Computed values

## ordered AlP0.75As0.25 (11-20) surface (R3m, no. 160), 9.8 Å thick film
GGA-PBE results
EA: 4.62 eV

## Na5Cl3Br2 (C2/m), (100) surface, 9.1 Å film
HSE06@PBE results
EA: 1.75 eV

## gallium orthoniobate (GaNbO4) (C2/m, no. 12), (001) facet, 6.3 Å thick film
r²SCAN results
EA: 2.97 eV

## ordered Cd0.5Hg0.5S (11-20) surface (P3m1, no. 156), 6.3 Å thick film
r²SCAN results
EA: 4.24 eV

## ordered MoS1.5Te0.5 (Cm, no. 8), nanosheet, 1 ML
r2SCAN+D3(BJ) results
remark: doubtful
EA: 4.67 eV

## Al1 Ga1 N1 P1 (11-20) surface (P3m1, no. 156), 7.0 Å thick film
GGA-PBEsol results
EA: 4.28 eV

## theta-Al2O3 (C2/m), (100) surface, 5.8 Å film
PBE0@PBE results
EA: 2.04 eV
experiment: Al2O3 (phase not stated): electron affinity 1.92 eV

## ordered Sc0.75Al0.25N (100) surface (I4/mmm, no. 139), 8.8 Å thick film
r²SCAN results
EA: 2.83 eV